bare m-ZrO₂(1̄11) surface, surface Zr atom (bonded to 6 O, and to O of the adsorbate; 1.4 Å below the adsorbate-free surface's top heavy atom; one of 3 alike) beside intact adsorbed dicobalt hexacarbonyl tert-butylacetylene, θ = 0.75 nm⁻² by HSE06 ΔSCF on r²SCAN+rVV10 geometries (remark: its lab check passed, but had no case like this; its calibration, in a metal, may not carry over; at best metastable, as a reacted form is lower; less sure, as electrons probably drifted into a level that the hole pulls down; less sure for a transition metal in a compound) -> Zr 3d5/2 BE (vs. E_vac of the adsorbate-free surface, one-point calibration to experiment) 186.83 eV